DFT-r2SCAN gives Ga-site P at the 30° As-core Shockley partial in gallium arsenide (GaAs) [F4̄3m] (Burgers vector 1/6⟨112⟩, line along ⟨110⟩, glide plane (111), core structure: glide set, with its core atoms paired along the line, one defect per 16.0 Å of line) a shortest interatomic distance from P in the bulk crystal (charge state +2) of 2.39 Å and a net charge on the phosphorus atom from Löwdin population analysis, for the bulk defect with total charge +2 of 0.32 e.